Calculated properties

With rev-vdW-DF2 with spin-orbit coupling, we obtain for ML GaTe (GaSe prototype) atop polar ML α-In2Se3 (1×1 on 1×1 cells, the polar layer strained to fit, the polar layer's dipole away from GaSe-type GaTe, which lies on its sixfold side) (remark: not checked against measurements) a valence band edge of GaSe-type GaTe relative to the vacuum below the polar layer of -4.606 eV and a conduction band edge of GaSe-type GaTe relative to the vacuum below the polar layer of -3.228 eV.